First-principles data

Crystal & Case & Method & Remark & C_Q (e²qQ/h) of ⁷¹Ga [MHz] & Asymmetry parameter η of the electric field gradient tensor \\
\hline
a-InGaZnO$_4$ obtained at a quenching rate of 3 K ps⁻¹ & Ga atom (bonded to 4 O; 3.33 Å from the defect) at interstitial H (charge -1; as a hydroxyl; nearest metals Ga at 2.4 Å, In at 2.5 Å, In at 2.8 Å, In at 3.2 Å and Zn at 3.3 Å) & DFT (r2SCAN) & such values missed their lab check; a learned potential made the glass; it may ionize in a larger cell; metals trap two of the electrons, and in HSE06 such forms are almost never as stable as charge +1; includes a lasting rearrangement of the glass & -19.5 & 0.86 \\